Within r2SCAN meta-GGA, La2Pt3Si (space group R-3m) (face: (0 0 1), rich: Pt) is found to have an E_surf of the energetically preferred (001) termination in the Pt-rich limit of 0.86 J m-2.